{"formula": "In3AsSb2", "sg": "P-4m2", "case": "tin incorporated on the indium sublattice (SnIn) (site 3 of 4), 1 in 12", "xc": "DFT-r2SCAN", "remark": "doubtful", "ΔE_sub [eV]": 0.91}